First-principles data

According to HSE06, corrected for spin-orbit coupling, matlockite-type lead bromofluoride has a calculated direct gap Eg^dir of 3.27 eV. At the HSE06 level, ilmenite nickel titanium oxide (using the r2SCAN-rVV10 relaxed structure) (remark: on the structure from r²SCAN+rVV10) shows an electronic part of the relative permittivity (εel) of 5.19. At the QSGW with the vertex level, scheelite strontium tungstate in I4₁/a (r²SCAN-relaxed geometry) shows a calculated electronic band gap of 7.77 eV. At the r²SCAN, corrected for spin-orbit coupling level, hexagonal ZrIrSn in P6̄2c shows a heat of formation of -0.83 eV per atom.